First-principles data

| Compound | Space group | Theory | Plasma frequency [eV] | Rms Fermi velocity [×10⁵ m/s] | Resistivity times mean free path [×10⁻¹⁶ Ω m²] | Lowest plasma frequency [eV] | Highest plasma frequency [eV] | Resistivity times mean free path along best axis [×10⁻¹⁶ Ω m²] |
|---|---|---|---|---|---|---|---|---|
| Sc2W2C3 | C2/m | DFT-r2SCAN | 2.72 | 3.68 | 28.0 | 2.39 | 3.21 | 20.2 |
| SrZnSb2 | I4/mmm | r²SCAN+rVV10 | 3.51 | 9.59 | 47.0 | 0.64 | 4.28 | 32.8 |
| orthorhombic Co3MnZn | Cmcm, orthorhombic | DFT-r2SCAN | 4.77 | 3.93 | 11.5 | 4.42 | 5.17 | 9.56 |
| Ti4NbIr | C2/m | DFT-r2SCAN | 3.11 | 2.37 | 13.2 | 2.72 | 3.60 | 10.2 |
| hexagonal MnSb2Y6 | P-62m, hexagonal | r²SCAN+rVV10 | 1.66 | 3.10 | 57.0 | 1.26 | 2.26 | 31.1 |
| tetragonal Al5HfMn | P4/mmm, tetragonal | DFT-r2SCAN | 2.65 | 3.92 | 30.5 | 2.30 | 3.24 | 20.7 |
| monoclinic PdTi2Zn8 | C2/m, monoclinic | DFT-r2SCAN | 3.30 | 4.06 | 19.7 | 2.45 | 4.29 | 11.8 |
| tetragonal CrRu3Si2 | P4/mmm, tetragonal | DFT-r2SCAN | 4.15 | 4.39 | 16.4 | 2.67 | 4.71 | 12.6 |